DFT results

1. corundum (alumina), La–Cu complex (La_Al–Cu_i), global-minimum configuration found for each charge state: r²SCAN (remark: not checked against measurements) lowest eigenvalue of the elastic dipole tensor in charge state +1, with the Fermi level at the VBM (positive for lattice expansion) 45.2 eV, median eigenvalue of P_ij for q = +1 and E_F = E_v (positive = lattice expansion) 46.9 eV, maximum eigenvalue of the elastic dipole tensor P_ij for q = +1 and E_F = E_VBM (positive = expansive) 46.9 eV
2. wurtzite gallium nitride, Ge–Li complex (Ge_Ga–Li_Ga), global-minimum configuration found for each charge state: DD-r2SCAN (remark: not checked against measurements) lowest eigenvalue of the elastic dipole tensor in charge state -1, with the Fermi level at the VBM (positive for lattice expansion) -1.4 eV, median eigenvalue of P_ij for q = -1 and E_F = E_v (positive = lattice expansion) -1.1 eV, maximum eigenvalue of the elastic dipole tensor P_ij for q = -1 and E_F = E_VBM (positive = expansive) 1.0 eV
3. 4H-SiC (space group P63mc), C on Si's site next to N on C's site, in its lowest form at each charge: r²SCAN (remark: not checked against measurements) lowest eigenvalue of the elastic dipole tensor in charge state +1, with the Fermi level at the VBM (positive for lattice expansion) -22.3 eV, median eigenvalue of P_ij for q = +1 and E_F = E_v (positive = lattice expansion) -16.0 eV, maximum eigenvalue of the elastic dipole tensor P_ij for q = +1 and E_F = E_VBM (positive = expansive) 2.5 eV
4. ferroelectric orthorhombic hafnium oxide, F–Mg complex (F_O–Mg_Hf), global-minimum configuration found for each charge state: r²SCAN (remark: not checked against measurements) lowest eigenvalue of the elastic dipole tensor in charge state -3, with the Fermi level at the VBM (positive for lattice expansion) 1.3 eV, median eigenvalue of P_ij for q = -3 and E_F = E_v (positive = lattice expansion) 7.1 eV, maximum eigenvalue of the elastic dipole tensor P_ij for q = -3 and E_F = E_VBM (positive = expansive) 19.6 eV
5. alpha-quartz silica (space group P3221), Ge–O complex (Ge_Si–O_i), global-minimum configuration found for each charge state: r²SCAN (remark: the supercell may bias an open shell's anisotropy; not checked against measurements) lowest eigenvalue of the elastic dipole tensor in charge state -1, with the Fermi level at the VBM (positive for lattice expansion) 0.2 eV, median eigenvalue of P_ij for q = -1 and E_F = E_v (positive = lattice expansion) 2.8 eV, maximum eigenvalue of the elastic dipole tensor P_ij for q = -1 and E_F = E_VBM (positive = expansive) 7.3 eV